K2In2BiSb (Cm)
functional: r²SCAN+rVV10
bulk modulus B0: 24 GPa

Sc2ZrN3 (I4/mmm)
functional: r²SCAN
bulk modulus B0: 232 GPa

AgBiSnSeS2 (P3m1)
functional: r²SCAN+rVV10
bulk modulus B0: 61 GPa

Cd3SiAs3 (P2/c)
functional: r²SCAN+rVV10
bulk modulus B0: 60 GPa

NiMn2GeO6 (R3)
functional: r²SCAN+U
bulk modulus B0: 196 GPa

OsGaAl (Fdd2)
functional: r²SCAN
bulk modulus B0: 206 GPa

MgMoO4 (magnesium molybdate) (P-1)
functional: r²SCAN+U
bulk modulus B0: 71 GPa

ErCoB4 (Pbam)
functional: r²SCAN
bulk modulus B0: 208 GPa

KBa3Bi3SnO12 (R-3m)
functional: r²SCAN+rVV10
bulk modulus B0: 132 GPa

LiTaI6 (R-3)
functional: r²SCAN+rVV10
bulk modulus B0: 18 GPa

NaCuAl2Te4 (Pmn2_1)
functional: r²SCAN+rVV10
bulk modulus B0: 42 GPa

NaBeP (P4/nmm)
functional: r²SCAN+rVV10
bulk modulus B0: 57 GPa

Pb2FeMoO6 (C2/m)
functional: r²SCAN+U
bulk modulus B0: 163 GPa

W3O5(PO4)2 (P-1)
functional: r²SCAN+rVV10
bulk modulus B0: 82 GPa

Tb2MgNi6Al9 (P6/mmm)
functional: r²SCAN
bulk modulus B0: 123 GPa

RhPS (Pbca)
functional: r²SCAN+rVV10
bulk modulus B0: 174 GPa

Hg2AuAlTe4 (I-42m)
functional: r²SCAN+rVV10
bulk modulus B0: 49 GPa

AlBS3 (Cc)
functional: r²SCAN
bulk modulus B0: 38 GPa

MoON (I4_1md)
functional: r²SCAN
bulk modulus B0: 211 GPa

Cu2TiO3 (Pmmn)
functional: r²SCAN+U+rVV10
bulk modulus B0: 67 GPa

Pb4MgSe5 (I4)
functional: r²SCAN+rVV10
bulk modulus B0: 50 GPa

VOF4 (P2_1/m)
functional: r²SCAN+U+rVV10
bulk modulus B0: 17 GPa

Zn3AsP (Pmm2)
functional: r²SCAN+rVV10
bulk modulus B0: 75 GPa

Os2TaAl (Fm-3m)
functional: r²SCAN+rVV10
bulk modulus B0: 297 GPa

MoO2F (P4/mmm)
functional: r²SCAN+U
bulk modulus B0: 176 GPa

La6AgIn3Se14 (P3)
functional: r²SCAN
bulk modulus B0: 45 GPa

NaTaS2 (P-6m2)
functional: r²SCAN
bulk modulus B0: 88 GPa

Sr2AuO3 (Immm)
functional: r²SCAN
bulk modulus B0: 97 GPa

K2Mg2Zn15 (R-3m)
functional: r²SCAN
bulk modulus B0: 56 GPa

Ta2O3N (Pn-3m)
functional: r²SCAN
bulk modulus B0: 316 GPa

Sc2Tc3Ru (P6_3/mmc)
functional: r²SCAN
bulk modulus B0: 202 GPa

cinnabar-type mercury telluride
functional: r²SCAN
bulk modulus B0: 13 GPa
experiment: HgTe (4-coordinated): bulk modulus = 42.3 GPa